Calculated properties

Compound & Symmetry & Case & Theory & Remark & Result & measured \\
\hline
Sn$_{5}$CdTeSe$_{5}$ & #8 & - & PET-MAD-S 1.6 (machine-learned potential) & doubtful: the cells may differ in a second way, such as a distortion that only some of them made, so their differences needn't come from the stated change & enthalpy of mixing ΔH$_{mix}$ from the C2/m end members Sn$_{5}$CdSe$_{6}$ and Sn$_{5}$CdTe$_{6}$ 4.289 meV atom⁻¹ & - \\
BaFeN3 & C2/m & (010) surface, 4.4 Å film & HSE & doubtful: it includes the strain energy of another functional's geometry & surface energy per unit area 0.43 J m⁻² & - \\
hR24-WB$_{3}$ & - & - & r²SCAN & - & density of states within about 0.4 eV of the Fermi energy 0.093 states/eV per atom & - \\
intermetallic Ba$_{4}$Rh$_{2}$AuZn (11$\bar{2}$0) surface & #187 & 4.5 Å thick film & r²SCAN & - & calculated bandgap 0.00 eV & - \\
rhenium chromium oxide (ReCr$_{2}$O$_{6}$) & #136 & (100) surface, 9.0 Å thick film & r²SCAN & - & largest local spin magnetic moment μ$_{spin}$ 2.540 μB & - \\
cerium ruthenium silicide (CeRuSi$_{3}$) & #107 & - & GGA-PBEsol & - & V/N 17.0 Å³ per atom & - \\
monoclinic ZrO2 & P21/c & (001) surface, 5.2 Å film & r²SCAN & doubtful: it includes the strain energy of another functional's geometry & surface energy per unit area 1.37 J m⁻² & ZrO2 (monoclinic, P21/c): mean surface energy = 2.9 J/m² (surface enthalpy, hydrated surface, averaged over facets, calorimetry on nanoparticles) \\
HfZrO2Se2 & Pmm2 & - & GGA-PBEsol & - & calculated max. energy gap near E$_{F}$ 0.656 eV; calculated energy separation between the highest filled and lowest empty states 0.656 eV & - \\
SrMg2Au & Cmcm & La substituting for Sr, 1 in 8 & SOGGA11 & - & density of states within about 0.4 eV of the Fermi energy 0.583 states/eV per atom & - \\
SrAlSiN$_{3}$ & #4 & C$_{N}$ (next to 1 Al and 2 Si), 1/24 substitution & r²SCAN & - & cell parameter a 5.712 Å; lattice parameter b 5.188 Å; lattice parameter c 5.723 Å; mean dopant–neighbour distance over the 3 closest atoms 1.902 Å; per-atom volume change ΔV/V$_{0}$ 0.868 % & - \\
intermetallic Ti$_{3}$Nb (010) surface & #38 & 7.9 Å thick film & GGA-PBEsol & - & surface energy per unit area 2.03 J m⁻² & - \\
Ir3Ni & - & (100) film, about 8 Å thick, with Ru for the outermost Ir & r²SCAN & - & E$_{vac}$ − E$_{F}$ 5.04 eV & - \\